Simulation summary

Calculations on a neutral Ge vacancy in MnGaGe (space group I4/mmm) (30-atom cell) with r2SCAN+rVV10 yield a D(E) averaged from about 0.4 eV below to about 0.4 eV above E_F of 0.486 states/eV per atom, a spin polarization near E_F of -23.77 %, a net μ_spin per cell of 31.43 μB and a highest spin magnetic moment among all atomic sites of 3.398 μB.